Calculated properties

## Na5Sb4Sn (space group P4/m, No. 83)
r2SCAN+rVV10, from the optical spectrum results
plasma energy of the free electrons: 5.71 eV

## Cu2Si2Y (space group I4/mmm, No. 139)
r2SCAN, from the optical spectrum results
plasma energy of the free electrons: 5.07 eV

## Li2BaBi2 (space group I4/mmm), wavelength: 633, thickness: 10
r2SCAN, from the optical spectrum results
plasma energy of the free electrons: 4.36 eV

## CaCd2Pd (space group Cmcm, No. 63)
r2SCAN, from the optical spectrum results
plasma energy of the free electrons: 5.16 eV

## ScNi (space group Pm-3m), wavelength: 800, thickness: 10
PBE, from the optical spectrum results
plasma energy of the free electrons: 6.30 eV

## CaGeZn (space group P-6m2, No. 187)
r2SCAN, from the optical spectrum results
plasma energy of the free electrons: 2.20 eV

## BaCaCd (space group I4mm, No. 107), wavelength: 532, thickness: 10
PBEsol, from the optical spectrum results
plasma energy of the free electrons: 3.45 eV

## AlB2-type TiB2 (space group P6/mmm)
r2SCAN+rVV10, from the optical spectrum results
plasma energy of the free electrons: 3.74 eV

## Mg5Pd8Pt11 (space group P4/mmm, No. 123)
r2SCAN, from the optical spectrum results
plasma energy of the free electrons: 3.29 eV

## MgCuAl (space group Pnma)
r2SCAN+rVV10, from the optical spectrum results
plasma energy of the free electrons: 5.93 eV

## AgTe2 (space group P-3m1)
r2SCAN+rVV10, from the optical spectrum results
plasma energy of the free electrons: 4.65 eV

## P2ReSn2 (space group P-6m2, No. 187), wavelength: 633, thickness: 10
PBEsol, from the optical spectrum results
plasma energy of the free electrons: 5.59 eV

## AlB2-type BaGa2 (space group P6/mmm)
r2SCAN+rVV10, from the optical spectrum results
plasma energy of the free electrons: 2.94 eV

## CaGaN (space group P4/nmm, No. 129)
r2SCAN, from the optical spectrum results
plasma energy of the free electrons: 4.22 eV

## BaCaNi4P4 (space group P4/mmm, No. 123), wavelength: 800, thickness: 10
PBEsol, from the optical spectrum results
plasma energy of the free electrons: 4.05 eV

## BaRh2 (space group Fd-3m), wavelength: 633, thickness: 10
PBEsol, from the optical spectrum results
plasma energy of the free electrons: 3.77 eV

## PtZr (space group Cmcm, No. 63), wavelength: 633, thickness: 10
PBEsol, from the optical spectrum results
plasma energy of the free electrons: 3.85 eV

## Ag2InMg2 (space group R3m, No. 160), wavelength: 300, thickness: 10
PBEsol, from the optical spectrum results
plasma energy of the free electrons: 6.41 eV

## NiPtIn2Sn2 (space group P-4m2)
r2SCAN, from the optical spectrum results
plasma energy of the free electrons: 6.23 eV

## Ca2GePd2 (space group Fdd2, No. 43)
r2SCAN, from the optical spectrum results
plasma energy of the free electrons: 1.90 eV

## C2Nb3Sn2Zr (space group P3m1, No. 156), wavelength: 450, thickness: 10
PBEsol, from the optical spectrum results
plasma energy of the free electrons: 4.81 eV

## Cu2KS2 (space group I4/mmm, No. 139)
r2SCAN, from the optical spectrum results
plasma energy of the free electrons: 2.55 eV

## CScTc3 (space group Pm-3m, No. 221)
r2SCAN, from the optical spectrum results
plasma energy of the free electrons: 5.39 eV

## Ba2IRh2 (space group P63/mmc, No. 194)
r2SCAN, from the optical spectrum results
plasma energy of the free electrons: 1.85 eV